Sr2TiPtO6 in I4/m, Ga substituting for Pt, 1 in 4 | vdW-DF2 (remark: doubtful: it includes the strain energy of another functional's geometry) | substitution energy -2.83 eV
V5S8 in C2/m, Ta substituting for V (site 2 of 3), 1 in 10 | DFT (PBEsol) | substitution energy -0.07 eV
Zn$_2$OSe in I$\bar{4}$2d, (110) surface, 7.2-Å-thick slab | DFT (PBEsol) | calculated smallest direct gap 1.368 eV
Rb$_3$NiO$_2$, slab model of the (100) surface, approx. thickness 9 Å, Cs instead of the outermost Rb | r2SCAN meta-GGA | largest spin moment on one atom 0.868 μB